First-principles data

Q: What does r2SCAN-D4//ωB97X-D3(BJ) give for the gas-phase dissociative electron attachment e⁻ + SiF3(hfac) → SiF3 + hfac⁻ (hfac: hexafluoroacetylacetonato) (remark: not checked against measurements)?
A: The thermochemical threshold at 0 K is 0.41 eV.

Task: estimate the ωB97M-V//ωB97X-D3(BJ) result for electron-impact ion-pair formation from gas-phase AuCl(C2H4) producing AuCl⁻ and C2H4⁺ (remark: not checked against measurements).
Answer: thermochemical threshold at 0 K 10.22 eV

Task: estimate the B2GP-PLYP-D3(BJ)//ωB97X-D3(BJ) result for the gas-phase dissociative electron attachment e⁻ + GaCl(OiPr) → Ga(OiPr) + Cl⁻ (remark: not checked against measurements).
Answer: thermochemical threshold at 0 K -1.37 eV

Task: estimate the PBE0-D3(BJ)//ωB97X-D3(BJ) result for dissociative electron attachment to gas-phase WSCl2 yielding WSCl⁻ + Cl (remark: not checked against measurements; a ground state's spin is unsure).
Answer: thermochemical threshold at 0 K 2.66 eV

Q: What does r2SCAN-D4//ωB97X-D3(BJ) give for the gas-phase ion-pair formation e⁻ + WF5(NEtMe) → WF5⁻ + NEtMe⁺ (rearranged) + e⁻ (remark: not checked against measurements)?
A: The thermochemical threshold at 0 K is 6.49 eV.

Task: estimate the B2GP-PLYP-D3(BJ)//ωB97X-D3(BJ) result for the gas-phase dissociative ionization e⁻ + MoCp(CO)2(NO) → MoCp(CO)2⁺ + NO + 2 e⁻ (remark: not checked against measurements; a ground state's spin is unsure).
Answer: thermochemical threshold at 0 K 11.05 eV

Task: estimate the r2SCAN-D4//ωB97X-D3(BJ) result for dissociative electron attachment to gas-phase H2CS yielding CH2⁻ + S (remark: not checked against measurements).
Answer: thermochemical threshold at 0 K 4.80 eV

Task: estimate the CCSD(T)//ωB97X-D3(BJ) result for the gas-phase dissociative electron attachment e⁻ + TiCl3(OMe) → TiCl3 + OCH3⁻ (remark: not checked against measurements; some of this molecule's thresholds have a large triples correction).
Answer: thermochemical threshold at 0 K 2.77 eV

Task: estimate the B2GP-PLYP-D3(BJ)//ωB97X-D3(BJ) result for dissociative electron attachment to gas-phase SOCl yielding Cl⁻ and SO (remark: not checked against measurements).
Answer: thermochemical threshold at 0 K -1.30 eV

Q: What does ωB97M-V//ωB97X-D3(BJ) give for the gas-phase ion-pair formation e⁻ + CF3CH=CHF → CF3⁻ + CHF=CH⁺ (rearranged) + e⁻ (parent molecule: (E)-1,3,3,3-tetrafluoropropene) (remark: not checked against measurements)?
A: The thermochemical threshold at 0 K is 11.53 eV.

Q: What does ωB97M-V//ωB97X-D3(BJ) give for dissociative ionization of gaseous AlCl2(NH2) by electron impact to give AlCl2 + NH2⁺ + 2 e⁻ (remark: not checked against measurements)?
A: The thermochemical threshold at 0 K is 15.75 eV.

Task: estimate the PBE0-D3(BJ)//ωB97X-D3(BJ) result for the process e⁻ + CH2FCHF2 → CHF2⁻ + CH2F (DEA, gas phase) (parent molecule: 1,1,2-trifluoroethane) (remark: not checked against measurements).
Answer: thermochemical threshold at 0 K 3.34 eV

Q: What does ωB97M-V//ωB97X-D3(BJ) give for the gas-phase dissociative electron attachment e⁻ + ZnCl(OMe) → ZnCl⁻ + OCH3 (remark: not checked against measurements)?
A: The thermochemical threshold at 0 K is 1.27 eV.

Task: estimate the PBE0-D3(BJ)//ωB97X-D3(BJ) result for the gas-phase dissociative ionization e⁻ + SiHCl → SiH⁺ + Cl + 2 e⁻ (remark: not checked against measurements).
Answer: thermochemical threshold at 0 K 12.46 eV

Task: estimate the r2SCAN-D4//ωB97X-D3(BJ) result for the gas-phase dissociative electron attachment e⁻ + HfCl4(NCMe) → HfCl3(NCMe) + Cl⁻ (NCMe: acetonitrile) (remark: not checked against measurements).
Answer: thermochemical threshold at 0 K 0.91 eV

Q: What does B2GP-PLYP-D3(BJ)//ωB97X-D3(BJ) give for the gas-phase reaction e + CuI → I⁺ + Cu + 2e (remark: not checked against measurements; includes a large, rough spin-orbit shift)?
A: The thermochemical threshold at 0 K is 13.03 eV.